We ran r²SCAN+rVV10 on AgScTe2 (space group R3m) and found that its enthalpy of formation is -0.9 eV per atom.
We ran DFT (r2SCAN) on the 119Sn Mössbauer spectrum of Pd2SnGe (space group Pmc2_1) and found that its Sn isomer shift δ (vs. CaSnO3 or SnO2) is 1.90 mm/s, its quadrupolar splitting for Sn is 0.73 mm/s, its Vzz(Sn) is -8.61 ×10²¹ V/m² and its EFG asymmetry parameter η at the Sn site is 0.34.
We ran r²SCAN+rVV10 on LaGaTe2 (space group P21/m) and found that its average electron effective mass is 0.43 m_0.
When YScAgZn (space group F-43m) is calculated with DFT (r2SCAN), the elastic modulus c11 is 103 GPa, the elastic modulus c12 is 62.3 GPa and the elastic modulus c44 is 40.2 GPa.